Simulation summary

Task: estimate the LAK on r2SCAN geometries result for an O atom (bonded to 1 In, 1 Ga and 1 Zn; 3.01 Å from the defect) at an O vacancy holding two H (charge 0; as two H on metals; the missing O was bonded to 2 Ga and 2 Zn; nearest metals Ga at 1.8 Å, Zn at 2.1 Å, Ga at 2.7 Å, Zn at 2.7 Å and Zn at 3.6 Å) in low-density non-crystalline InGaZnO4 (mass density 5.24 g/cm³) (remark: such values missed their lab check; a learned potential made the glass; includes a lasting rearrangement of the glass; the sign means little, as η is near 1).
Answer: ¹⁷O quadrupole coupling C_Q (eQV_zz/h) 3.71 MHz